Calculated properties

| compound | symmetry | system | theory | remark | result |
|---|---|---|---|---|---|
| LaSc$_{2}$Ga$_{2}$ (100) surface | I4/mmm, No. 139 | slab thickness = 8.8 Å | r2SCAN meta-GGA | - | N(E) within ~0.2 eV of E$_{F}$ 1.046 states/eV per atom |
| ZrTi$_{6}$Ge$_{4}$ (0001) surface | R-3m, No. 166 | slab thickness = 7.0 Å | WC | - | N(E) within ~0.2 eV of E$_{F}$ 1.371 states/eV per atom |
| 1T-HfTe$_{2}$ | P-3m1, No. 164 | freestanding sheet, number of layers: 3 | DFT-LDA | - | N(E) within ~0.2 eV of E$_{F}$ 0.263 states/eV per atom |
| Nb$_{5}$Te$_{4}$ (101) surface | I4/m, No. 87 | slab thickness = 6.8 Å | SOGGA | - | N(E) within ~0.2 eV of E$_{F}$ 0.675 states/eV per atom |
| Ti$_{4}$Ni$_{2}$P$_{3}$ | Amm2, No. 38 | - | optPBE-vdW | - | N(E) within ~0.2 eV of E$_{F}$ 0.563 states/eV per atom |
| PtNiCu$_{3}$ | Imm2, No. 44 | - | DFT (PBEsol) | - | N(E) within ~0.2 eV of E$_{F}$ 0.699 states/eV per atom; polycrystalline shear modulus in the Voigt-Reuss-Hill approximation 67.05 GPa; E$_{Hill}$ 181.1 GPa; isotropic Poisson ratio (VRH) 0.350; longitudinal sound velocity v$_{l}$ (polycrystalline) 4.859 km s⁻¹; polycrystalline shear wave velocity 2.331 km s⁻¹ |
| ZrPd$_{2}$Cu (100) surface | I4/mmm, No. 139 | slab thickness = 3.9 Å | BEEF-vdW | doubtful | N(E) within ~0.2 eV of E$_{F}$ 1.098 states/eV per atom |
| Mn | R-3m | - | vdW-DF-cx | - | N(E) within ~0.2 eV of E$_{F}$ 1.363 states/eV per atom; avg. Fermi velocity v$_{F}$ 2.968 10⁵ m/s |